Simulation summary

- Ti2Cr (Cmcm), -2.4% uniaxial strain along [010]: MN15-L density of states N(E) averaged over approximately E_F ± 0.2 eV 1.211 states/eV per atom
- ordered In0.25Al0.75S (P6_3mc, no. 186): PET-MAD-S 1.6+D3(BJ) (machine-learned potential) bulk modulus B 37 GPa
- Al4AsSb3 (Pmm2): LMBJ theoretical band gap 1.44 eV
- MgZn2WO6 (R3, no. 146): DFT (PBEsol) electron effective mass 1.30 m_0
- Au3Ga2 (P-3m1, no. 164): DFT (PBEsol) (remark: doubtful) V/N 18.4 Å3/atom
- B6As3PSb2 (P1): DFT (r2SCAN) V/N 14.7 Å3/atom
- CsSnF2Br (Cm, no. 8), [010] axis strained uniaxially by +0.75%: PBEsol+D3(BJ) strain energy per atom 0.037 meV per atom, stress along the uniaxial loading direction (positive for tension) 0.223 GPa
- Be2Zn3S4Se (I-4m2, no. 119): DFT (PBEsol) total (electronic + ionic) dielectric constant 8.5
- SrVAsO6 (P312, no. 149): hybrid DFT (HSE06) elastic constant C33 136.8 GPa, elastic constant C44 41.43 GPa, ν_VRH 0.314, polycrystalline longitudinal sound velocity 6.386 km s⁻¹, transverse acoustic velocity v_T in polycrystalline form 3.327 km s⁻¹, elastic Debye temperature θ_D 476.5 K
- TaTiN2 (Pmn2_1, no. 31): rMS-RPBEl V/N 12.7 Å3/atom
- VNb2Mo5 (I4/mmm, no. 139): DFT (r2SCAN) V/N 15.8 Å3/atom
- MnSiO3 (R-3, no. 148): hybrid DFT (HSE06) ΔE_f -2.44 eV per atom; vs experiment: MnSiO3 (pyroxmangite, P-1): formation enthalpy -1323 kJ/mol (298 K)
- KAgF2 (P6_3/mmc, no. 194), (11-20) in-plane biaxial strain of +3%: DD-PBE0 theoretical band gap 5.91 eV
- Ba2CdO3 (P-3m1, no. 164): PET-MAD-S 1.6 (machine-learned potential) bulk modulus B 88 GPa
- TaSnSe2 (P-6m2, no. 187), [1-100] axis strained uniaxially by -0.75%: hybrid DFT (HSE06) density of states N(E) averaged over approximately E_F ± 0.2 eV 0.305 states/eV per atom, Fermi-surface average of v_F 5.730 10⁵ m/s, strain energy per atom 0.592 meV per atom, stress along the uniaxial loading direction (positive for tension) -1.077 GPa
- La3CoSb (Pm-3m, no. 221): DFT (PBEsol) V/N 28.1 Å3/atom
- CrCu3Te3Se (R3m, no. 160): hybrid DFT (HSE06) ΔE_f -0.19 eV per atom
- Hf3TiIn (Imm2), +3% uniaxial strain along [100], other dimensions held: DFT (r2SCAN) density of states N(E) averaged over approximately E_F ± 0.2 eV 0.900 states/eV per atom, strain energy per atom 8.713 meV per atom, stress along the uniaxial loading direction (positive for tension) 4.356 GPa
- ordered ZnGa1.5Al0.5O4 (R-3m, no. 166), (0001) in-plane biaxial strain of +1.5%: hybrid DFT (HSE06) theoretical band gap 4.57 eV
- ordered Ge0.9Si0.1 (R3m, no. 160): DFT (r2SCAN) minimum optical phonon frequency ω_min at the Γ point (imaginary modes negative) 49.49 1/cm
- CaGeSeO6 (P312): HISS+SOC (remark: doubtful) directionally averaged hole effective mass (harmonic mean) 4.370 m_0
- SrAg2GaGe (I4mm): r2SCAN-L V/N 21.9 Å3/atom
- TiMoGe (I4/mmm, no. 139): DFT (PBEsol) (remark: doubtful: the cell is unstable against strain in DFT) elastic constant C11 174.2 GPa, elastic constant C12 201.3 GPa, elastic constant C13 121.7 GPa, elastic constant C33 322.5 GPa, elastic constant C44 51.86 GPa
- Be2SSe (I-42d), at 10 GPa: HSE06+BSE RI at 589 nm (incl. excitons) 2.503
- Al3N2P (I-4m2, no. 119): PET-OMAD-S (machine-learned potential) ΔE_f -0.96 eV per atom
- NbS2H (R3m): PET-MAD-S 1.6+D3(BJ) (machine-learned potential) ΔE_f -0.99 eV per atom
- Ge4SnSi2C (Pm, no. 6): MACE-MPA-0 (machine-learned potential) (remark: doubtful: it relaxed to a cell whose proportions differ from the given one's by over 8%) V/N 20.3 Å3/atom
- CaSiSeO6 (P312, no. 149): HISS+SOC (remark: without LO-TO splitting) highest optical phonon frequency at Γ 842 1/cm
- LiCuGa2Se3S (P1, no. 1): r2SCAN+rVV10 theoretical band gap 1.57 eV
- ordered In0.25Ga0.75P (Pm, no. 6): DFT (PBEsol) (remark: doubtful) average high-frequency dielectric constant 10.60, isotropically averaged refractive index n(λ → ∞) 3.256
- SrCuGe (P6_3/mmc, no. 194), (11-20) in-plane biaxial strain of -0.8%: DFT (r2SCAN) theoretical band gap 0.00 eV
- Pb4ZnS3Se2 (I4mm, no. 107): DFT (PBEsol) (remark: doubtful: the gap is so narrow that the bands may be inverted) directionally averaged hole effective mass (harmonic mean) 0.739 m_0